{"formula": "melt-quenched amorphous InGaZnO4 (quench rate 3 K/ps)", "case": "Ga atom (bonded to 4 O at 1.83 to 1.92 Å), pristine, quenched model 1", "xc": "r2SCAN with semicore states", "remark": "such values missed their lab check; a learned potential made the glass", "quadrupole coupling C_Q of ⁷¹Ga [MHz]": 17.5}